Calculated properties

transition-state theory on rev-vdW-DF2//r2SCAN+rVV10 gives the reaction H2Se(g) → SeH* + H* (dissociative adsorption) at two neighbouring rebonded atoms at a step's foot (bare Si and bare Si) on otherwise H-passivated Si(001)-2×1 surface with rebonded SB steps (4.73 nm² supercell) (remark: r2SCAN+rVV10 missed its lab check on barriers) a log10 of the rate of crossing the barrier in s⁻¹ (from the gas at 1 Torr, per free site, 600 °C) of 4.5, a log10 of the rate of crossing the barrier in s⁻¹ (from the gas at 1 Torr, per free site, 800 °C) of 4.3 and a log10 of the rate of crossing the barrier in s⁻¹ (from the gas at 1 Torr, per free site, 1000 °C) of 4.1.
transition-state theory on rev-vdW-DF2//r2SCAN+rVV10 predicts that the etch step (*O)2SiF2 + HF(g) → (*O)SiF3 + *OH (HF breaking the Si-O back bond, with a neighbouring group of the surface as the proton's relay) on a-SiO2 with 4.1 OH/nm² (Si site with initial d(Si–F) = 1.58, 1.58 Å and d(Si–O) = 1.59, 1.61 Å, 1.45 nm² supercell) (remark: r2SCAN+rVV10 missed its lab check on barriers; one patch of a glass that a learned potential made; one site of one small amorphous model; the surface is metastable, as it has a lower form) has a log10 of the rate of crossing the barrier in s⁻¹ (from the gas at 1 Torr, per free site, 25 °C) of -26.1, a log10 of the rate of crossing the barrier in s⁻¹ (from the gas at 1 Torr, per free site, 250 °C) of -13.9, a log10 of the rate of crossing the barrier in s⁻¹ (from the gas at 1 Torr, per free site, 600 °C) of -7.4, a log10 of the rate constant of crossing the barrier in s⁻¹ (from the adsorbed state, 25 °C) of -24.8, a log10 of the rate constant of crossing the barrier in s⁻¹ (from the adsorbed state, 250 °C) of -8.8 and a log10 of the rate constant of crossing the barrier in s⁻¹ (from the adsorbed state, 600 °C) of -0.4.